DFT results

SevenNet-0 (machine-learned potential) gives orthorhombic-I HfO2 (Pbca) (under biaxial strain of -0.8% in the (100) plane) a strain energy of 1.133 meV atom⁻¹ and a mean in-plane stress σ_∥ (positive = tensile) of -1.920 GPa.

PET-OMat-S+D3(BJ) (machine-learned potential) predicts that Ba2O6TiZr (P4/mmm) (under biaxial strain of +1% in the (100) plane) has a strain energy of 2.811 meV atom⁻¹ and a mean in-plane stress σ_∥ (positive = tensile) of 3.181 GPa.

SevenNet-l3i5 (machine-learned potential) gives GeSi4 (R3m) (+3% strain along the [11-20] axis, no transverse cell relaxation) a strain energy of 8.584 meV atom⁻¹ and a σ_uniaxial (tensile > 0) of 4.253 GPa.

PBE predicts that Al2Cu (P-3m1) ((0001) biaxial strain, ε_∥ = +2.4%, ε_⊥ = 0) (remark: doubtful) has a strain energy of 10.51 meV atom⁻¹.

PBE gives LiPF6 (R-3) (+3% biaxial strain in the (0001) plane) a strain energy of 1.295 meV atom⁻¹ and a mean in-plane stress σ_∥ (positive = tensile) of 0.772 GPa.

PBE gives orthorhombic NaO3Ta (Pnma) ([001] axis strained uniaxially by -1%) a strain energy of 0.879 meV atom⁻¹ and a σ_uniaxial (tensile > 0) of -2.095 GPa.

PBEsol gives zinc-blende GaSb (under biaxial strain of -2% in the (001) plane) a strain energy of 6.784 meV atom⁻¹ and a mean in-plane stress σ_∥ (positive = tensile) of -1.851 GPa.

PBE predicts that Zn2GeSiN4 (P21) (-1% uniaxial strain along [100]) has a strain energy of 1.000 meV atom⁻¹ and a σ_uniaxial (tensile > 0) of -2.749 GPa.

SevenNet-0 (machine-learned potential) gives a sheet of ZrNCl (-0.75% uniaxial strain in its plane, at right angles to a shortest lattice vector) a strain energy of 0.319 meV atom⁻¹ and a 2D uniaxial stress σ (positive in tension) of -0.702 N/m.

SevenNet-0 (machine-learned potential) gives CdZnO2 (Cm) (+1.12% shear strain between [010] and [100]) a strain energy of 0.134 meV atom⁻¹ and a tangential stress of 0.263 GPa.

PET-OMAD-S (machine-learned potential) gives CN4Ti4V (Immm) ((001) biaxial strain, ε_∥ = -1.5%, ε_⊥ = 0) a strain energy of 8.909 meV atom⁻¹ and a mean in-plane stress σ_∥ (positive = tensile) of -10.42 GPa.

rev-vdW-DF2 gives Mo3Te8W (Pmm2) ([001] axis strained uniaxially by -1%) a strain energy of 0.998 meV atom⁻¹ and a σ_uniaxial (tensile > 0) of -1.217 GPa.

MACE-MPA-0 (machine-learned potential) predicts that GePdPtSi (Pm) ([001] axis strained uniaxially by -2.4%) has a strain energy of 4.418 meV atom⁻¹ and a σ_uniaxial (tensile > 0) of -3.820 GPa.

PET-OMat-S (machine-learned potential) gives InN8ScY6 (C2/m) ([001] axis strained uniaxially by +2.25%) a strain energy of 5.376 meV atom⁻¹ and a σ_uniaxial (tensile > 0) of 5.390 GPa.

PET-OMAD-S (machine-learned potential) gives Mo6NiRh (Pm-3) (under biaxial strain of +1% in the (110) plane) a strain energy of 3.275 meV atom⁻¹ and a mean in-plane stress σ_∥ (positive = tensile) of 3.578 GPa.

PBE predicts that In4NPAs2 (Pm) (-1.2% uniaxial strain along [010]) has a strain energy of 0.959 meV atom⁻¹ and a σ_uniaxial (tensile > 0) of -0.970 GPa.

PBE gives Ag3Au3Cu2 (P-4m2) (under biaxial strain of -3% in the (001) plane) a strain energy of 12.09 meV atom⁻¹ and a mean in-plane stress σ_∥ (positive = tensile) of -3.970 GPa.

CHGNet 0.3.0+D3(BJ) (machine-learned potential) gives InTe (P6_3/mmc) (+1.6% strain along the [11-20] axis, no transverse cell relaxation) a strain energy of 0.406 meV atom⁻¹ and a σ_uniaxial (tensile > 0) of 0.224 GPa.

LAK predicts that Zn2SSe (P-4m2) (+3% biaxial strain in the (001) plane, other dimensions held) has a strain energy of 14.81 meV atom⁻¹ and a mean in-plane stress σ_∥ (positive = tensile) of 3.559 GPa.

rigid-ion Morse (force field) predicts that O8Ti3Zr (P1) (under biaxial strain of +1% in the (001) plane) (remark: doubtful) has a strain energy of 1.785 meV atom⁻¹ and a mean in-plane stress σ_∥ (positive = tensile) of 2.345 GPa.

PBEsol predicts that AsGaIn3P3 (R3m) ((0001) biaxial strain, ε_∥ = +2%, ε_⊥ = 0) has a strain energy of 9.059 meV atom⁻¹ and a mean in-plane stress σ_∥ (positive = tensile) of 2.861 GPa.

EAM (force field) predicts that CoFe2Ni4Pd (C2/m) ([010] axis strained uniaxially by -1.5%) has a strain energy of 0.644 meV atom⁻¹ and a σ_uniaxial (tensile > 0) of -1.101 GPa.

rigid-ion Morse (force field) predicts that a free-standing 2D crystal of NiO (uniaxial strain of -0.8% in the sheet plane, transverse to the shortest primitive vector) has a strain energy of 0.971 meV atom⁻¹ and a 2D uniaxial stress σ (positive in tension) of -0.973 N/m.

PET-OMat-S (machine-learned potential) predicts that Sn5Ge4Si (Cm) (+2% uniaxial strain along [010]) has a strain energy of 2.485 meV atom⁻¹ and a σ_uniaxial (tensile > 0) of 1.363 GPa.

PBE gives GaInN2 (P3m1) (under biaxial strain of +1.5% in the (10-10) plane) a strain energy of 5.040 meV atom⁻¹ and a mean in-plane stress σ_∥ (positive = tensile) of 3.940 GPa.

PET-OMat-S+D3(BJ) (machine-learned potential) predicts that AlGa5Sb6 (Cm) (shear strain of +1.8% between the [010] and [100] directions) has a strain energy of 0.703 meV atom⁻¹ and a tangential stress of 0.427 GPa.

PET-OMAD-S (machine-learned potential) predicts that BiGa4Sb3 (P-43m) ((001) biaxial strain, ε_∥ = +2.4%, ε_⊥ = 0) has a strain energy of 10.09 meV atom⁻¹ and a mean in-plane stress σ_∥ (positive = tensile) of 2.189 GPa.

PBE gives tetragonal Cl6K2Sn (under biaxial strain of +1.2% in the (001) plane) a strain energy of 0.321 meV atom⁻¹ and a mean in-plane stress σ_∥ (positive = tensile) of 0.139 GPa.

GFN1-xTB (tight binding) gives GeSn4 (R-3m) (+1.2% uniaxial strain along [010]) a strain energy of 0.798 meV atom⁻¹ and a σ_uniaxial (tensile > 0) of 0.572 GPa.

PBE+D3(BJ) gives CuPt-ordered AlAs2Ga ([1-100] axis strained uniaxially by -3%) a strain energy of 7.082 meV atom⁻¹ and a σ_uniaxial (tensile > 0) of -3.272 GPa.

PET-OMat-S (machine-learned potential) predicts that As2PTlZn3 (P-6m2) ((0001) biaxial strain, ε_∥ = +1%, ε_⊥ = 0) has a strain energy of 1.657 meV atom⁻¹ and a mean in-plane stress σ_∥ (positive = tensile) of 1.174 GPa.

PBEsol+D3 gives MgO2Zn (P3m1) (under biaxial strain of +0.75% in the (11-20) plane) a strain energy of 0.521 meV atom⁻¹ and a mean in-plane stress σ_∥ (positive = tensile) of 0.996 GPa.